Calculated properties

Task: estimate the result of a mean-field microkinetic model on RPBE//rev-vdW-DF2 (worse than guessing on published processes) for thermal atomic layer deposition of Rh on Rh(211) using [RhCl(CO)2]2 and HCOOH (doses: 10 Pa for 2 s then 100 Pa for 10 s, with 5 s purges) (remark: this model missed its lab check; every site acts as a step edge in the model; the model has no sink for the precursor's carbon, so any that stays limits growth; no growth of Rh; that may be false, as this functional puts deposition too far uphill).
Answer: net number of Rh atoms deposited per unit area per cycle at 100 °C 0.011 atoms/nm²